Computed values

With HSE06 at r²SCAN's lattice, we obtain for Ta on Hf's site next to interstitial H in monoclinic HfO2 (P21/c) (charge 0, C1 symmetry) a H–Ta bond length at the defect of 1.728 Å.